Computed values

1. interstitial H in amorphous In-Ga-Sn oxide (In:Ga:Sn = 4:1:1), Fermi level at the conduction band minimum, against ½H2: DD-PBE0 (remark: a learned potential made the glass; not checked against measurements) site-to-site variation (standard deviation) of ΔH<sub>f</sub> for the defect with charge +1 0.25 eV, intersite standard deviation of the energy of formation at charge -1 (hydride centres only at charge -1) 0.38 eV